DFT results

1. 4H-carborundum (space group No. 186), biaxial ε_∥ = -2.4%, (0001) plane: GGA-PBE mean electron effective mass 0.35 electron masses [observed: unstrained SiC (4H, P63mc): electron mass 0.36 m_e (300 K)]
2. In3Ga3S2Se4 (space group No. 8): r2SCAN+D3(BJ) mean electron effective mass 0.17 electron masses
3. Pb3SSe2 (space group No. 164): TASK (remark: doubtful) mean electron effective mass 0.18 electron masses
4. gray selenium (Se), uniaxially strained by +2% along [0001]: optB88-vdW mean electron effective mass 0.10 electron masses
5. ordered Hf0.5Zr0.5GeO4 (space group No. 82): GGA-PBE mean electron effective mass 0.78 electron masses
6. aluminium nitride, nanosheet: GGA-PBEsol mean electron effective mass 0.50 electron masses
7. indium(II) sulfide, nanosheet, uniaxially strained in-plane by +0.8%, normal to a shortest lattice vector: GGA-PBE mean electron effective mass 0.24 electron masses
8. Ag2PbGeSe4 (space group No. 82), uniaxially strained by +1% along [110]: GGA-PBE (remark: doubtful) mean electron effective mass 0.45 electron masses
9. LaFe3B4O12 (space group No. 155), biaxial ε_∥ = +0.75%, (0001) plane: rSCAN (remark: not the ground state; doubtful) mean electron effective mass 7.25 electron masses
10. In2SeS (space group R3m): PBE+D3(BJ) mean electron effective mass 0.11 electron masses
11. LaLuAl2O6 (space group No. 44), biaxial ε_∥ = -0.5%, (100) plane: GGA-PBE mean electron effective mass 0.77 electron masses
12. zirconium chloride (space group No. 13), under an applied pressure of 3 GPa: PBE+D3(BJ) mean electron effective mass 1.67 electron masses
13. GeSi3 (space group P3m1): PW91 mean electron effective mass 0.28 electron masses
14. ZnCd2Se2Te (space group No. 156): LDA (remark: doubtful: the gap is so narrow that the bands may be inverted) mean electron effective mass 0.03 electron masses
15. Ge3Si (space group R-3m): GGA-PBE (remark: doubtful: the gap is so narrow that the bands may be inverted) mean electron effective mass 0.13 electron masses
16. In2SbF, nanosheet: vdW-DF-C09 mean electron effective mass 0.05 electron masses